Formula; Symmetry; Case; Functional; Remark; Result
Ti₂TaNbC₃; No. 160; -; WC; -; DOS within ~0.4 eV of EF 0.564 states/eV per atom
Y2TeS; R3m; I substituting for Te, 1 in 13; HSEsol; doubtful: the average over energy may be far from the value at the Fermi level itself, and can even change the other way; DOS within ~0.4 eV of EF 0.314 states/eV per atom
Fe3PtNi4; R-3m; neutral Pt-on-Fe antisite, 32-atom cell; r2SCAN+rVV10; -; "DOS within ~0.4 eV of EF 0.786 states/eV per atom; spin polarisation near the Fermi level -66.19 %; largest single-site spin moment (m_max) 3.117 Bohr magnetons"
W₆CoRh₅; No. 1; -; DFT (PBEsol); -; DOS within ~0.4 eV of EF 0.761 states/eV per atom